We ran GGA-PBEsol on YSc2AlN4 [Cm] (+1% biaxial strain in the (001) plane) and found that its longest center-to-vertex distance in the Sc coordination polyhedron is 2.359 Å and its relative change in the (001) interplanar spacing is -1.267 %.
When Ag2CuIn [P3m1] is calculated with GGA-PBEsol, the average volume per atom is 17 A^3/atom.
We ran GGA-PBE on In5N3As2 [I-4m2] and found that its mass density is 6.128 g/cm³, its ⟨dNN⟩ is 2.321 Å, its lattice parameter along the a axis is 3.887 Å, its lattice parameter c is 27.48 Å and its average distance from the N site to its 4 nearest neighbors is 2.252 Å.
When Pb2AsNbO6 [Pmm2] is calculated with WC (remark: doubtful: it includes the strain energy of another functional's geometry), the ΔEf is -1.7 eV/atom.